[PBE0-D3(BJ)] gas-phase reaction GaMe2(OSiMe3) → GaMe2 + OSiMe3 (remark: not checked against measurements): bond dissociation enthalpy at 298 K = 453.7 kJ/mol, reaction entropy at 298 K and 1 bar = 169 J/(mol K)
[DFT-HSE06] quartz (SiO₂) (space group P3₂21), osmium substituting for silicon (OsSi), spin-polarized, total moment 3 μB at charge state -1 and 2 μB at charge state -2, not the lowest-energy structure but a metastable one at charge state -1: mass-weighted displacement ΔQ between the charge states (-1/-2) = 5.77 amu^½ Å, largest displacement of an atom between the charge states (-1/-2) = 0.48 Å
[rev-vdW-DF2] CH₃O* → CH₃* + O* on W(110) (remark: not checked against measurements): reaction energy (each species adsorbed separately) = -1.65 eV
[rev-vdW-DF2] SiH₂N(C(CH₃)(NCH₃))(CH₃) adsorbed at the (10-11) facet of Ru (remark: some starts fell apart, so it may be short-lived): shortest bond from adsorbate N to surface Ru = 2.06 Å, shortest bond from adsorbate C to surface Ru = 2.13 Å, shortest bond from adsorbate Si to surface Ru = 2.33 Å, shortest bond from adsorbate H to surface Ru = 1.69 Å, longest C-N bond length within the adsorbate = 1.50 Å, C-C bond length within the adsorbate = 1.53 Å
[binary-encounter-Bethe (BEB) theory on Hartree-Fock orbitals with an ωB97M-V threshold] gaseous AcOEt, name: ethyl acetate (remark: not checked against measurements): total electron-impact ionization cross section at 12 eV = 0.136 Å², total electron-impact ionization cross section at 15 eV = 0.675 Å², total electron-impact ionization cross section at 20 eV = 2.89 Å², total electron-impact ionization cross section at 30 eV = 6.89 Å², total electron-impact ionization cross section at 50 eV = 10.7 Å², total electron-impact ionization cross section at 70 eV = 11.9 Å²
[ωB97M-V//ωB97X-D3(BJ)] gas-phase EI fragmentation pathway GeH₂(PH₃) + e⁻ → GeH(PH₃) + H⁺ + 2e⁻ (remark: not checked against measurements): thermochemical threshold energy at 0 K = 16.37 eV
[ωB97M-V//ωB97X-D3(BJ)] gaseous HOBr, name: hypobromous acid (remark: not checked against measurements): vertical ionization energy = 10.63 eV, adiabatic ionization energy = 10.47 eV, vertical electron affinity = 0.13 eV, adiabatic electron affinity (the anion is in loosely held pieces) = 1.86 eV, anion vertical detachment energy (the anion is in loosely held pieces) = 3.94 eV
[PBE0-D3(BJ)] the gas-phase reaction HfCl3(StBu) → HfCl3(SH) + Me2C=CH2: magnitude of the transition state's imaginary frequency = 536 cm-1, C-H distance in the transition state (breaking bond) = 1.161 Å, S-C distance in the transition state (breaking bond) = 3.078 Å, S-H distance in the transition state (forming bond) = 2.152 Å
[r2SCAN+rVV10] HBr adsorbed on hydroxylated rutile SnO2(110), with 4.7 terminal OH and 4.7 bridging OH per nm², coverage 0.78 per nm², intact (remark: at best metastable, as a reacted form is lower in r2SCAN+rVV10): net Bader charge on the adsorbate = -0.01 e, vacuum level shift on adsorption = 0.23 eV
[optB88-vdW//r2SCAN+rVV10] hydroxylated m-ZrO₂(-111) with 4.5 bridging OH/nm², reaction O-H* + Ru(EtCp)(NC4H4) → O-Ru(NC4H4)* + EtCpH (Ru(EtCp)(NC4H4) = (ethylcyclopentadienyl)(pyrrolyl)ruthenium), A = 1.33 nm² per cell (remark: r2SCAN+rVV10 missed its lab check on barriers; a higher saddle may lie on the way): activation barrier (from the adsorbed state) = 1.87 eV, transition-state energy (relative to the separated reactants) = 0.16 eV
[LAK with a full core hole on r2SCAN geometries] a-InGaZnO (In:Ga:Zn = 3:1:1), O atom (neighbours In at 2.09 Å (which has 5 O), In at 2.17 Å (5 O), In at 2.19 Å (5 O); 2.44 Å from the defect) at an O vacancy (charge +2; the missing O was bonded to 4 In; nearest metals In at 2.3 Å, In at 2.4 Å, In at 2.5 Å, In at 2.6 Å and In at 3.6 Å) (remark: such values missed their lab check; a learned potential made the glass): shift of the onset of the O K-edge absorption (relative to the same atom without the defect) = -0.33 eV, shift of the centroid of the O K-edge absorption (relative to the same atom without the defect) = -0.28 eV
[HSE06 on r2SCAN geometries] GaAs (space group F-43m), periodically ordered alloy containing 1 C_Ga per 8 Ga lattice sites, neutral Ga₇CAs₈ supercell, space group F-43m, uniaxial tension along [111], all other stress components relaxed (remark: the structure may change to another form before the highest stress; on a coarse k-mesh that may miss the band edges): band gap (from the highest filled to the lowest empty level, so zero if the guest adds carriers, at r2SCAN's highest stress) = 0.00 eV
[r2SCAN+rVV10] Ce-alloyed polar Pca2₁ Hf₀.₅Zr₀.₅O₂ with Ce on 6.25% of cation sites, (111)-oriented film at +3% epitaxial strain, biaxial, one Hf₁₅Zr₁₅Ce₂O₆₄ special quasirandom structure, uniform switching through the t-phase (remark: not checked against measurements; the tetragonal structure is no minimum here, so the path may pass by others): switching barrier = 19.4 meV per formula unit, energy of the reversed state relative to the start, with the dopants left in place = -9.1 meV per formula unit, spontaneous polarization (half the charge switched along c) = 40.6 μC/cm², spontaneous polarization (normal to the film) = 22.9 μC/cm²
[B2GP-PLYP-D3(BJ)//ωB97X-D3(BJ)] gas-phase dissociation InEt(hmds) → InEt + hmds, hmds: bis(trimethylsilyl)amido (remark: not checked against measurements): bond dissociation energy at 0 K = 2.22 eV
[ωB97M-V//ωB97X-D3(BJ)] gaseous In(NMe2)2⁻, anion of: bis(dimethylamido)indium: ground-state spin multiplicity = 1
[r2SCAN ΔSCF on r2SCAN+rVV10 geometries] fluorinated monoclinic HfO2(-111), with 18.3 F per nm² (remark: its lab check passed, but had no case like this; the surface is metastable, as it has a lower form): core-level O 1s binding energy (interior line, about 5 Å deep, from the vacuum level, calibrated to one measured line) = 537.84 eV
[DD-PBE0 on r2SCAN geometries] interstitial sodium impurity in amorphous hydrogenated carbon (a-C:H, 36% H), for q = 0, averaged over cells with only the lowest-energy site of each counted (remark: not checked against measurements; the glass is a bond-switching model): solution energy (against a free Na atom) = -0.28 eV
[LAK on r2SCAN geometries] amorphous GaZnO_x (Ga/Zn = 1/2), O atom (bonded to 4 Zn; 3.94 Å from the defect) at an O vacancy holding one H (charge -1; as H on metal; the missing O was bonded to 2 Ga and 1 Zn; nearest metals Zn at 1.6 Å, Ga at 1.8 Å, Zn at 3.0 Å, Ga at 3.2 Å and Zn at 3.3 Å) (remark: such values missed their lab check; a learned potential made the glass; metals trap two of the electrons, and in HSE06 such forms are almost never as stable as charge +1): quadrupole coupling C_Q of ¹⁷O = -2.19 MHz
[r2SCAN with a full core hole] a-InGaZnO (In:Ga:Zn = 1:2:1), O atom (neighbours Ga at 1.86 Å (which has 5 O), In at 2.08 Å (5 O), In at 2.08 Å (5 O)), pristine, quenched model 2, 1 eV broadening, energies calibrated against the measured ZnO peak (remark: such values missed their lab check; a learned potential made the glass): onset of the O K-edge absorption (where the cross-section reaches 0.25 Mb) = 531.08 eV, centroid of the O K-edge absorption (over 528 to 548 eV) = 538.84 eV, peak energy of the O K-edge absorption (1st of 4 peaks) = 532.2 eV, peak energy of the O K-edge absorption (2nd of 4 peaks) = 535.5 eV, peak energy of the O K-edge absorption (3rd of 4 peaks) = 537.8 eV, peak energy of the O K-edge absorption (4th of 4 peaks) = 546.5 eV
[rev-vdW-DF2] otherwise H-covered Si(001)-2×1, band of the Sn-Si stretch of SiH2 bonded to Cl and Sn (one mode per cell) at the reacting site after the step SiH2Cl2(g) → SiH2Cl* + Cl* (at the two atoms of one dimer (bare Si and bare Sn)), 2.4 nm² cell (remark: not checked against measurements; the product may have lower forms): infrared intensity (per cell, field normal to the surface) = 0.0 km/mol
[r2SCAN on HSE06 geometries] alpha-Al₂O₃ (space group R-3c), aluminum vacancy (VAl), charge -2, spin 1/2, about C1 symmetry, nucleus: O with 3 Al at 1.87 to 1.99 Å, with the most spin: quadrupole coupling eQVzz/h of ¹⁷O = -11.0 MHz, net spin on the atom (in its Voronoi cell) = 0.697 electrons
[PBE0-D3(BJ) on r2SCAN+rVV10 geometries] amorphous C₉₆H₅₄ (a-C:H, [H] = 36 at.%), one NO molecule, bottleneck of one cell, d(center–nearest atom) = 1.56 Å in the unperturbed host, guest–host d_min = 1.91 Å for N···H (remark: not checked against measurements; the glass is a bond-switching model; the search can miss sites where the gas takes an electron or reacts; the gas reacts beyond the saddle): barrier to permeation (highest point of the easiest path through the glass, relative to the free gas) = 1.38 eV, barrier to diffusion (highest point of the easiest path through the glass, relative to the lowest site) = 1.20 eV
[DFT-r2SCAN] an interstitial O2 molecule in amorphous In-Zn oxide (In:Zn = 5:1), at a site beside a void where it rests at charge 0 as a triplet O2 molecule, with O bonded to no metal, and O bonded to no metal, Fermi level at the conduction band minimum, against O2 gas (remark: a learned potential made the glass; not checked against measurements, and a related check on crystals missed; without dispersion; one site in one model): formation energy (charge 0) = 1.04 eV, formation energy (charge -1) = 1.12 eV
[CCSD(T)//ωB97X-D3(BJ)] gaseous S3, name: trisulfur (remark: not checked against measurements; spin-contaminated): adiabatic ionization energy (the cation is rearranged) = 9.15 eV, vertical electron affinity = 2.24 eV
[LAK on r2SCAN geometries] Ga₂O₃ in the amorphous phase, Ga atom (bonded to 4 O; 3.50 Å from the defect) at an O vacancy holding one H (charge -1; as H on metal; the missing O was bonded to 3 Ga; nearest metals Ga at 1.6 Å, Ga at 1.9 Å, Ga at 2.4 Å, Ga at 3.2 Å and Ga at 3.5 Å) (remark: such values missed their lab check; a learned potential made the glass; metals trap two of the electrons, and in HSE06 such forms are almost never as stable as charge +1; the sign means little, as η is near 1): quadrupole coupling C_Q of ⁷¹Ga = 11.9 MHz
[rev-vdW-DF2] untwisted (0°) GaSe bilayer with AbbA BccB interlayer registry, sites labeled bottom to top, uppercase for anions, external vertical field D/ε0, upward taken as positive, frozen geometry, potential in the vacuum above minus that below, external linear potential removed (remark: not checked against measurements): electrostatic potential step at -2 V/nm = -2772.9 mV, electrostatic potential step at -1 V/nm = -1398.5 mV, electrostatic potential step at -0.4 V/nm = -574.4 mV, electrostatic potential step at 0 V/nm = -24.8 mV, electrostatic potential step at 0.4 V/nm = 524.8 mV, electrostatic potential step at 1 V/nm = 1348.9 mV
[r2SCAN+rVV10] an adatom of Al on free-standing monolayer 1T-HfS2 (remark: depends on the cell's size; not checked against measurements): formation energy when neutral (from fcc Al) = 1.36 eV
[detailed balance with unit sticking on optB88-vdW//rev-vdW-DF2] NH₃* on Ni/Si-terminated NiSi(111) (remark: the same calculation in rev-vdW-DF2 missed its lab check on binding energies): log10 of the desorption rate constant in s⁻¹ (200 °C) = 4.6, log10 of the desorption rate constant in s⁻¹ (300 °C) = 6.5, log10 of the desorption rate constant in s⁻¹ (400 °C) = 7.7
[RPBE on r2SCAN+rVV10 geometries] shorted capacitor of monoclinic (P21/c) HfO2 (001) between Si-ended CoSi2(001) electrodes, 8 cation planes thick, clamped to the polar phase's lattice, twofold axis a along the polar phase's long axis, fluorite-type CoSi2 strained to fit the film, abrupt single-domain model (remark: not checked against measurements; the electrode is strained by up to 5.6%): out-of-plane electric field in the film (magnitude) = 0.0 MV/cm
[ωB97M-V//r2SCAN+rVV10] Br-adsorbed freestanding monolayer MoS₂, coverage of 0.72 nm⁻² (remark: not checked against measurements): adsorption energy (negative if bound) = -0.35 eV, adsorption energy (against half a free Br2 molecule) = 0.67 eV
[r2SCAN+rVV10] Hf₀.₅Zr₀.₅O₂ with the monoclinic P21/c structure and dual cation substitution by Al (12.5%) and Ta (12.5%), fully relaxed, single Hf₁₂Zr₁₂Al₄Ta₄O₆₄ SQS: effective coordination number of Al = 5.2, mean bond length of Al = 1.926 Å, effective coordination number of Hf = 6.6, mean bond length of Hf = 2.119 Å, effective coordination number of Zr = 6.5, mean bond length of Zr = 2.121 Å
[DFT-r2SCAN] wurtzite-structure GaN with 2.08% of its cation sites occupied by B, zero stress, single Ga₄₇BN₄₈ SQS, monodomain state (remark: the same calculation in r2SCAN+rVV10 missed its lab check): piezoelectric constant d33 = 2.3 pm/V, piezoelectric constant d31 = -1.2 pm/V, piezoelectric constant d15 = -2.7 pm/V, piezoelectric constant d33,f of a clamped film (along c) = 1.73 pm/V